ScNbO<sub>4</sub> [#12] by DFT-PBEsol -> ε<sub>s</sub> 22.2
Ba<sub>2</sub>PdCu [#160] by MACE-MPA-0 (machine-learned potential) (remark: without LO-TO splitting) -> highest-frequency Γ mode without LO–TO splitting 133 cm-1
Mg<sub>5</sub>TiAl<sub>2</sub> [#21] by SOGGA -> E<sub>form</sub> 0.05 eV/atom
Mg2ZnCd3O6 [P1] by DFT-r2SCAN -> mean atomic volume 13.9 Å³/atom
WSi<sub>3</sub>C<sub>4</sub> [#38], (001) in-plane biaxial strain of -3% by DFT-r2SCAN -> a 2.977 Å, b-axis length 6.157 Å, lattice constant c 9.366 Å, crystal density 6.116 g/cm3, ⟨d<sub>NN</sub>⟩ 1.878 Å, shortest Si–neighbor distance in the first coordination shell 1.846 Å
Tl2AgIrCl6 [P-3m1] by DFT-PBEsol -> mean atomic volume 27.0 Å³/atom
Sc<sub>3</sub>CoNiZn [#139] by PET-OMat-S (machine-learned potential) -> mean atomic volume 16.6 Å³/atom
PdNb<sub>2</sub>S<sub>4</sub>Se<sub>2</sub> [#12], ε_[010] = +1%, uniaxial by rVV10 (remark: without LO-TO splitting) -> highest-frequency Γ mode without LO–TO splitting 355 cm-1